Gd-doped antipolar orthorhombic Pbca ZrO2 with 6.25% Gd on the cation sites and 1.56% charge-compensating O vacancies on the O sites, coherent with the (001) plane of the polar phase at -1% biaxial strain, in its own most stable orientation, one SQS supercell (Zr30Gd2O63) | r2SCAN+rVV10 | Gd effective coordination number: 6.4 | average bond length of Gd: 2.289 Å | Zr effective coordination number: 6.7 | average bond length of Zr: 2.142 Å | O effective coordination number: 3.4 | average bond length of O: 2.145 Å